DFT results

[r²SCAN] vanadium aluminum carbide (space group P63/mmc, No. 194), Cl trapped at a vacancy of V (remark: not checked against measurements): log10 of the vacancies per host atom needed to trap half of the Cl (100 °C) = -49.2, log10 of the vacancies per host atom needed to trap half of the Cl (400 °C) = -27.8, log10 of the vacancies per host atom needed to trap half of the Cl (800 °C) = -17.9
[r2SCAN+rVV10 on rescaled r2SCAN geometries] dititanium nitride (space group P42/mnm, No. 136), Cl trapped at a vacancy of Ti (remark: not checked against measurements; the lowest interstitial has a host atom off its site, which may take a high barrier to reach; in the undisturbed crystal it would dissolve less, bind to vacancies more strongly and perhaps move faster): log10 of the vacancies per host atom needed to trap half of the Cl (100 °C) = -35.2, log10 of the vacancies per host atom needed to trap half of the Cl (400 °C) = -19.6, log10 of the vacancies per host atom needed to trap half of the Cl (800 °C) = -12.3